| Compound | Space group | Case | Theory | Net magnetic moment [μB/atom] |
|---|---|---|---|---|
| orthorhombic Ir3FeHf2 | Cmmm | uniaxially strained by +0.75% along [001] | HSE | 0.49 |
| tetragonal Mn2ThSi2 | I4/mmm | 120° spin-spiral state | r²SCAN | 0.00 |